DFT results

With HISS + transition-state theory with a kT/h prefactor, we obtain for a Si dangling bond (backed by one Ge, one O and one Si) near the interface of HfO2/SiO2 on Si0.5Ge0.5(001) strained to Si (0.4 Å into the Si0.5Ge0.5 from interface 4, the lower (001) face of Si0.5Ge0.5 against SiO2, total charge +1, reaction: Si-H → bare Si + H in a nearby bond) (remark: one path at one site in one model; the same calculation in HSE06 missed its lab check) a zero-point-corrected log10 of the reverse reaction rate in s⁻¹ at 125 °C of 0.6 and a zero-point-corrected log10 of the reverse reaction rate in s⁻¹ at 400 °C of 5.9. Calculations on a Si dangling bond back-bonded to three O atoms near the interface of SiO2 on Si0.75Ge0.25(001) strained to Si (3.6 Å into the amorphous SiO2 from interface 2, total charge 0, reaction: Si• + NH3 → Si-NH2 + H) with LC-ωPBE + transition-state theory with a kT/h prefactor (remark: one path at one site in one model; the bonds that change differ from those named; more than one step, with one saddle converged; the products have a lower arrangement; not checked against measurements) yield a zero-point-corrected log10 of the reverse reaction rate in s⁻¹ at 125 °C of 7.5 and a zero-point-corrected log10 of the reverse reaction rate in s⁻¹ at 400 °C of 9.9.